According to LDA, Mn₂SeSO₈ (Amm2) has a hole effective mass m_h* harmonically averaged over directions of 1.192 m_e and a highest spin moment of any atom of 4.794 μ_B.

At the vdW-DF3-opt2 level, ordered GeSe₀.₅Te₀.₅ (R3m) shows a hole effective mass m_h* harmonically averaged over directions of 0.258 m_e.

At the r2SCAN level, InCuHfS₃ (P2₁/m) shows a hole effective mass m_h* harmonically averaged over directions of 1.795 m_e.

At the LDA level, In₂SiS₂Se (P1̄) (remark: doubtful) shows a hole effective mass m_h* harmonically averaged over directions of 0.730 m_e.

At the r2SCAN+D3(BJ) level, a two-dimensional structure of ordered MoSe₁.₅Te₀.₅ (C2/m) (1 layer) shows a hole effective mass m_h* harmonically averaged over directions of 0.649 m_e.

According to PBEsol, ordered Hg₀.₄Zn₀.₆Te (Cm) (remark: doubtful: the gap is so narrow that the bands may be inverted) has a hole effective mass m_h* harmonically averaged over directions of 0.073 m_e.

At the r2SCAN level, PbHg4Se5 (Imm2) shows a hole effective mass m_h* harmonically averaged over directions of 1.792 m_e.

At the r2SCAN level, Rb₂SiH₅F (I4mm) shows a hole effective mass m_h* harmonically averaged over directions of 1.568 m_e.

According to r2SCAN, Si₄SOSe₆ (Cm) has a hole effective mass m_h* harmonically averaged over directions of 1.992 m_e.

According to r2SCAN, AlInB₈P₆Sb₄ (Pm) has a hole effective mass m_h* harmonically averaged over directions of 0.288 m_e.

According to SOGGA11, Sr₂NbSbO₇ (Cm) (remark: doubtful) has a hole effective mass m_h* harmonically averaged over directions of 1.756 m_e.

At the r2SCAN+rVV10 level, Sr₃Pb₅O₈ (Cm) shows a hole effective mass m_h* harmonically averaged over directions of 0.549 m_e.